Simulation summary

Formula, Space group, Case, Functional, Workfunction [eV]
tetragonal TiTaNbC3(110) surface, I4mm, 8.9 Å thick film, DFT (PBEsol), 3.84